Simulation summary

| Formula | Space group | Theory | Atomic volume [Å³ per atom] |
|---|---|---|---|
| Br6K2Ni | P4/mnc | r2SCAN+rVV10 | 27.9 |
| CdCsNa3Te3 | Pmm2 | HSEsol | 34.7 |
| AuBr7Te | P-1 | r2SCAN+D4 | 34.5 |
| KDy(CO3)2 | C2/c | PBE0 | 13.2 |